{"compound": "NiSi₂", "space_group": "Fm-3m, cubic", "system": "Bi diffusing by the vacancy mechanism, Si-site substitutional–vacancy pair, vacancy also on the Si site", "method": "optB86b-vdW on r²SCAN geometries", "remark": "not checked against measurements", "impurity–vacancy binding energy (positive if attractive) [eV]": 0.87}
{"compound": "TiSi₂", "space_group": "Fddd, orthorhombic", "system": "K diffusing by the vacancy mechanism, substitutional on the Si site, paired with V_Si, lattice parameters a < b < c", "method": "RPBE on r²SCAN geometries", "remark": "not checked against measurements", "impurity–vacancy binding energy (positive if attractive) [eV]": 1.63}
{"compound": "AlRu", "space_group": "Pm-3m, cubic", "system": "Si diffusing by the vacancy mechanism, begun from Si on an Ru site and an Ru vacancy, lowest pair configuration with Si relocated to an Al site", "method": "RPBE on r²SCAN geometries", "remark": "not checked against measurements; the host rearranges differently round the pair and the lone vacancy", "impurity–vacancy binding energy (positive if attractive) [eV]": 1.13}
{"compound": "AlRh", "space_group": "Pm-3m, cubic", "system": "Y diffusing by the vacancy mechanism, Rh-site substitutional–vacancy pair, vacancy also on the Rh site", "method": "RPBE on r²SCAN geometries", "remark": "not checked against measurements; may not be converged with the cell's size", "impurity–vacancy binding energy (positive if attractive) [eV]": 0.33}
{"compound": "MoN", "space_group": "Pnma, orthorhombic", "system": "Sn diffusing by the vacancy mechanism, Mo-site substitution plus Mo vacancy, b < c < a cell convention", "method": "optB86b-vdW on r²SCAN geometries", "remark": "not checked against measurements; the perfect host can distort, which makes this less sure; a structure wasn't relaxed in its final electronic state", "impurity–vacancy binding energy (positive if attractive) [eV]": 1.03}
{"compound": "AlMo₃", "space_group": "Pm-3n, cubic", "system": "Co diffusing by the vacancy mechanism, Mo-site substitutional–vacancy pair, vacancy also on the Mo site", "method": "PBEsol on r²SCAN geometries", "remark": "not checked against measurements", "impurity–vacancy binding energy (positive if attractive) [eV]": 0.43}
{"compound": "Al3Sc", "space_group": "Pm-3m", "system": "Hf migration by the vacancy mechanism, starting from Hf on Al's site and a vacancy of Al, whose lowest pair has Hf moved to Sc's site", "method": "RPBE on r²SCAN geometries", "remark": "not checked against measurements; the host rearranges differently round the pair and the lone vacancy", "impurity–vacancy binding energy (positive if attractive) [eV]": 0.30}
{"compound": "IrSi", "space_group": "Pnma, orthorhombic", "system": "Nb diffusing by the vacancy mechanism, replacing iridium, paired with an iridium vacancy, b the shortest and c the longest axis", "method": "RPBE on r²SCAN geometries", "remark": "not checked against measurements", "impurity–vacancy binding energy (positive if attractive) [eV]": 0.16}
{"compound": "AlOs", "space_group": "Pm-3m, cubic", "system": "Mo diffusing by the vacancy mechanism, Al-site substitutional–vacancy pair, vacancy also on the Al site", "method": "PBEsol on r²SCAN geometries", "remark": "not checked against measurements; in the lowest pair an atom of Os has filled the Al vacancy and left its own site empty", "impurity–vacancy binding energy (positive if attractive) [eV]": 0.12}
{"compound": "V2AlC", "space_group": "P63/mmc", "system": "Ir migration by the vacancy mechanism, on Al's site, paired with a vacancy of Al", "method": "DFT (r2SCAN)", "remark": "not checked against measurements", "impurity–vacancy binding energy (positive if attractive) [eV]": 0.04}
{"compound": "MoC", "space_group": "P-6m2", "system": "Os migration by the vacancy mechanism, on Mo's site, paired with a vacancy of Mo", "method": "DFT (r2SCAN)", "remark": "not checked against measurements", "impurity–vacancy binding energy (positive if attractive) [eV]": 0.30}
{"compound": "TaN", "space_group": "P-62m, hexagonal", "system": "Pt diffusing by the vacancy mechanism, Ta-site substitutional–vacancy pair, vacancy also on the Ta site", "method": "RPBE on r²SCAN geometries", "remark": "not checked against measurements; may not be converged with the cell's size", "impurity–vacancy binding energy (positive if attractive) [eV]": -0.02}
{"compound": "WC", "space_group": "P-6m2, hexagonal", "system": "Ca diffusing by the vacancy mechanism, W-site substitutional–vacancy pair, vacancy also on the W site", "method": "RPBE on r²SCAN geometries", "remark": "not checked against measurements; may not be converged with the cell's size", "impurity–vacancy binding energy (positive if attractive) [eV]": 1.53}
{"compound": "AlSc", "space_group": "Pm-3m, cubic", "system": "W diffusing by the vacancy mechanism, begun from W on an Sc site and an Sc vacancy, lowest pair configuration with W relocated to an Al site", "method": "RPBE on r²SCAN geometries", "remark": "not checked against measurements; the host rearranges differently round the pair and the lone vacancy", "impurity–vacancy binding energy (positive if attractive) [eV]": 0.75}
{"compound": "Ni3Si", "space_group": "Pm-3m", "system": "V migration by the vacancy mechanism, on Ni's site, paired with a vacancy of Ni", "method": "PBEsol on r²SCAN geometries", "remark": "not checked against measurements", "impurity–vacancy binding energy (positive if attractive) [eV]": 0.05}
{"compound": "IrAl", "space_group": "Pm-3m", "system": "La migration by the vacancy mechanism, on Al's site, paired with a vacancy of Al", "method": "PBEsol on r²SCAN geometries", "remark": "not checked against measurements", "impurity–vacancy binding energy (positive if attractive) [eV]": 0.23}